DFT results

r2SCAN+rVV10 run on BaPbF4 (space group #123) finished: atomic volume = 18 Å³/atom
DFT-HSE06 run on CsInBr2 (space group #26) finished: calculated minimum direct energy gap = 3.44 eV
r2SCAN+U run on Cs2NiF4 (space group #123) finished: theoretical density = 5.17 g/cm^3, E_hull (compound itself excluded from the hull) = 32 meV per atom
DFT-r2SCAN run on Ca2Pd6Al11 (space group R-3m) finished: atomic volume = 17 Å³/atom
r2SCANh run on Cs2Ti(TeO3)3 (space group P63/m) finished: atomic volume = 21 Å³/atom
r2SCAN+rVV10 run on TcO2·2H2O (space group #12) finished: formation enthalpy = -1.2 eV per atom
r2SCAN+rVV10 run on PbBiO2I (space group Cmcm) finished: formation enthalpy = -1.3 eV per atom
crystal optics for second-harmonic generation (r2SCAN+rVV10's bands, shifted to HSE06's gap) run on caesium iodate (space group #160), wavelength: 1064 finished: birefringence Δn at 1064 nm = 0.109, short-wavelength phase-matching limit of the SHG output = 312 nm
DFT-HSE06 run on Sr3GeO4(O2) (space group #111) finished: magnetization M = 0.0 μB/atom
r2SCAN+D4 run on LiBiS2 (space group R-3m) finished: formation enthalpy = -0.9 eV per atom
DFT-r2SCAN run on WCoSi (space group #63) finished: atomic volume = 12 Å³/atom
DFT-r2SCAN run on Sc2Ni2In (space group #127) finished: incompressibility = 107 GPa
DFT-r2SCAN run on NaCrF3 (space group #15) finished: theoretical density = 3.35 g/cm^3, E_hull (compound itself excluded from the hull) = 97 meV per atom, atomization energy per atom = 4.24 eV per atom
DFT-PBE run on NbNiB2 (space group #62), nonmagnetic calculation finished: atomic volume = 10 Å³/atom
DFT-r2SCAN run on Mn4PdCu (space group P4/mmm) finished: theoretical density = 7.66 g/cm^3, atomization energy per atom = 3.71 eV per atom, DOS at the Fermi level = 0.58 per eV per atom
r2SCAN+rVV10 run on Tl3AuSe2 (space group #167) finished: calculated electronic band gap = 0.4 eV